Calculated properties

When a configurationally random alloy of Zn0.371Hg0.629Se [F-43m] is calculated with r2SCAN+rVV10, the formation energy is -0.4 eV/atom. When CoMoB(100) surface [Pnma] (Co-terminated, with B beneath) is calculated with r²SCAN, the work function is 4.5 eV. We ran r²SCAN on SnGaMn(110) surface [I4/mmm] (GaSn-terminated, with Mn beneath) and found that its work function is 4.1 eV. When the (102) surface of SrAgSeF [P4/nmm] (ending in AgF over Se) is calculated with r²SCAN, the filled surface states above valence top is 0.48 eV and the tensile surface stress averaged over directions is 0.5 N/m. We ran HSE on a vacancy on the hafnium sublattice paired with an interstitial hydrogen atom in monoclinic HfO2 (remark: the host may rearrange around v_Hf–H_i(0); the host may rearrange around v_Hf(-1)) and found that its binding energy (positive if they attract) (v_Hf(-1) + H_i(+1) → v_Hf–H_i(0)) is 1.70 eV. We ran r2SCAN+rVV10 with HSE06 band edges on chlorine substituting for sulfur in CuCsS4 [P2_12_12_1] (site 4a: 0.18 0.9 0.1) and found that its transition level above valence band (+1/0) is 0.74 eV, its transition level below conduction band (+1/0) is 2.11 eV, its transition level above valence band (0/-1) is 1.40 eV and its transition level below conduction band (0/-1) is 1.45 eV. We ran r2SCAN+rVV10 on the (001) surface of CsAg3Se2 [C2/m] (ending in Cs over Se) and found that its calculated gap at face is 0.48 eV. We ran r2SCAN+rVV10 on BaAl4Se7 [Pc] and found that its formation energy is -1.3 eV/atom. When a tellurium antisite on the zirconium site in Zr2CaTeO8 [Cmmm] is calculated with r2SCAN with HSE06 band edges (remark: further charges may be stable), the transition level above valence band (+2/0) is 2.14 eV and the transition level below conduction band (+2/0) is 1.79 eV. We ran r2SCAN+U on GaInMnF6(0001) surface [P312] (terminated by a half-occupied layer of In, with 3 F beneath) and found that its tensile surface stress averaged over directions is 0.2 N/m. When the (110) surface of BaSn2O3 [C2/c] (ending in O over 2 Sn, O and Ba2O2, from the bulk band edges) is calculated with r²SCAN, the ionization potential is 4.5 eV. When the (010) surface of CuAl [Pnma] (ending in CuAl over CuAl) is calculated with r²SCAN, the tensile surface stress averaged over directions is 3.7 N/m. We ran r²SCAN on a self-trapped hole (STH) in Cd2Si2AsP3 [C2] (remark: no self-trapped carrier was found) and found that its trapping energy is 0.00 eV. When a neutral Sr vacancy in SrSe3 [P-421m] (Sr-rich) is calculated with r2SCAN+rVV10, the unrelaxed formation energy is 6.52 eV. We ran HSE on bromine substituting for sulfur in BiAgP2S6 [P-1] (Wyckoff site 2i, x = 0.18, y = 0.82, z = 0.08) and found that its transition level above valence band (+1/-1) is 1.58 eV and its transition level below conduction band (+1/-1) is 0.34 eV. When the (010) surface of BaLaAuTe3 [Cmcm] (ending in Ba over 2 Te, from the bulk band edges) is calculated with r2SCAN+rVV10, the ionization potential is 3.1 eV.